cubic YAuAgAl (space group F-43m), neutral Au_Al defect, calculated in a cell of 32 atoms by PBEsol -> density of states within about 0.4 eV of the Fermi level 0.414 states/eV per atom
trigonal MnIr3Al2 (10-10) surface (space group P-3m1), slab thickness = 14.7 Å by HSE06 -> computed band gap 0.00 eV
tetragonal ordered Mg0.25Hg0.75Se (space group I-42m), Ga_Hg defect (site 1 of 2), 1/12 substitution by r2SCAN -> lattice constant a 6.113 Å, lattice constant c 12.26 Å, mean distance from the doped site to its 4 nearest neighbours 2.464 Å, change in volume per atom -0.349 %
RbSbS2 (space group P-1), (001) surface, 11.5 Å film by PBEsol -> ionization potential 4.64 eV
tetragonal BaFe2Se4 (101) surface (space group I4/m), slab thickness = 12.9 Å by PBEsol (remark: not the ground state; doubtful) -> work function 4.78 eV
monoclinic MoVPt2Se8 (space group P2), 2D form, thickness of 2 layers by vdW-DF-cx -> net moment 0.08 μB per atom
trigonal W2TiMoTe8 (space group P3m1), Nb_W defect (site 1 of 2), 1/6 substitution by r2SCAN+rVV10 -> lattice constant a 3.600 Å, lattice constant c 28.11 Å, mean distance from the doped site to its 6 nearest neighbours 2.777 Å, change in volume per atom 0.254 %
monoclinic K2ThSnSe4 (space group P2/m), neutral Th_K defect (site 2 of 2), 32-atom supercell, referenced to the pure elements by r2SCAN -> defect formation energy 2.49 eV